Calculated properties

Sb replacing Si at the (211) twin in C11b-structured MoSi2, one solute atom per 0.85 nm² by PBEsol (remark: not checked against measurements) => segregation energy from a substitutional site in bulk MoSi2 (negative if bound) (most stable site) -1.07 eV
S substituting for Si at the tetragonal MoSi2(110)/N-terminated TiN(111) coincidence interface, one solute atom per 0.71 nm², matched at 4:9 surface cells, rotated by 0.1°, TiN strained by 0.9% and 0.6% by PBEsol (remark: not checked against measurements; an idealized interface, with no sites tried inside the TiN) => segregation energy from a substitutional site in bulk MoSi2 (negative if bound) (most stable site) -1.53 eV
B replacing Si at the coincidence heterointerface of the tetragonal polymorph of MoSi2, (110) face, and the Ta-terminated (0001) face of WC-prototype TaN, substituting on the most open Si site, one solute atom per 0.71 nm², matched at 4:9 surface cells, rotated by 0.1°, TaN strained by 2.8% and 2.5% by r2SCAN (remark: not checked against measurements; an idealized interface, with no sites tried inside the TaN; the solute relaxes over 1 Å off that site) => segregation energy from a substitutional site in bulk MoSi2 (negative if bound) -0.79 eV